bare Rh(111), surface Rh atom (bonded to 9 Rh, and to Cl of the adsorbate; level with the adsorbate-free surface's top heavy atom; one of 4 alike) beside reacted SiMe2Cl2 (split into C2H6ClSi (on Rh) and Cl (on Rh)), coverage 1.01 per nm²
functional: r2SCAN ΔSCF on r2SCAN+rVV10 geometries
remark: its lab check passed, but had no case like this; other products may be lower
core-level Rh 3d5/2 binding energy (from the Fermi level, calibrated to one measured line): 306.89 eV
core-level Rh 3d5/2 binding-energy shift (relative to the substrate's own line): -0.33 eV
initial-state part of the Rh 3d5/2 shift (relative to the substrate's own line): -0.39 eV
final-state (screening) part of the Rh 3d5/2 shift (relative to the substrate's own line): 0.06 eV